Simulation summary

[rev-vdW-DF2] the reaction AlH3(N(CH3)3)* → AlH2(N(CH3)3)* + H* on Ru(0001) precovered with 2.5 acac per nm², 1.59 nm² cell, acac: acetylacetonate (remark: this method missed its lab check on clean surfaces' barriers; the clean surface's cell may differ in width): energy of the transition state less that on the clean surface, both relative to the gas = 1.12 eV